Simulation summary

At the r²SCAN level, the (001) surface of BaHfS3 (Pnma) (6.9 Å film) (remark: doubtful: the cells may differ in a second way, such as a distortion that only some of them made, so their differences needn't come from the stated change) shows an ionization energy of 6.24 eV.